Calculated properties

With GGA-PBE, we obtain for KLiHI [P4mm] (+3% biaxial strain in the (100) plane) a volume of 29.9 Å3/atom.
With GGA-PBE, we obtain for Si2CSn [Pmm2, No. 25] an electronic density of states near the Fermi level (within about 0.2 eV) of 0.260 states/eV per atom and an average Fermi velocity of 8.293 10⁵ m/s.
With optB88-vdW, we obtain for anti-NiAs-type NbN (remark: doubtful: it includes the strain energy of another functional's geometry) a relative energy vs. the wurtzite polymorph of -366.5 meV per atom.
Calculations on B2 MnNi [Pm-3m, No. 221] ((001) biaxial strain, ε = +1%) with GGA-PBE yield a density of 7.543 g cm⁻³, a mean nearest-neighbour distance of 2.533 angstrom, a shortest center-to-vertex distance in the Mn coordination polyhedron of 2.533 angstrom, a distance from manganese to the furthest atom in its first coordination sphere of 2.533 angstrom and a relative change in the (001) interplanar spacing of -1.554 %.
Calculations on WSSe [P-3m1] (+2.4% uniaxial strain along [1-100]) with PBE+D3(BJ) yield a strain energy of 6.667 meV per atom and a σ_uniaxial (tensile > 0) of 4.852 GPa.
With PET-MAD-S 1.6+D3(BJ) (machine-learned potential), we obtain for ordered GaTe0.25Se0.75 [P3m1, No. 156] ((0001) biaxial strain, ε = -3%) a frequency of the lowest Γ-point optical mode (negative values denote imaginary frequencies) of 17.87 cm^-1.
With GGA-PBEsol, we obtain for Si6C5Ge [Cm, No. 8] ((010) biaxial strain, ε = -1.5%) (remark: doubtful) a strain energy of 8.234 meV per atom.
Calculations on PtRuNb2 [P4/mmm, No. 123] with MACE-MPA-0 (machine-learned potential) yield a Hill shear modulus of 63.68 GPa, a Hill Young's modulus EH of 172.4 GPa, a C11 of 283.4 GPa, a C12 of 122.6 GPa, a C13 of 163.1 GPa and a C33 of 321.4 GPa.
Calculations on IrO2 [P4_2/mnm, No. 136] ([001] axis strained uniaxially by +2%) with GGA-PBE yield a mean strain normal to the load axis of -0.653 %.
With GGA-PBEsol, we obtain for RuTiPb2O6 [I4/m, No. 87] ([001] axis strained uniaxially by +0.8%) a volume of 12.1 Å3/atom.
With PBE+D3(BJ), we obtain for Sn4S7Se [Pm] (-1.5% uniaxial strain along [100]) a volume of 22.8 Å3/atom.
Calculations on GeSi3C3Sn [P3m1, No. 156] with CHGNet 0.3.0 (machine-learned potential) yield a volume of 14.0 Å3/atom.